DFT results

DFT-r2SCAN predicts that AsO4Pd (#10) has an average volume per atom of 10.5 A^3/atom. r2SCAN+rVV10 gives Pd4Pt2Au3Bi (Imm2) an average volume per atom of 16.4 A^3/atom.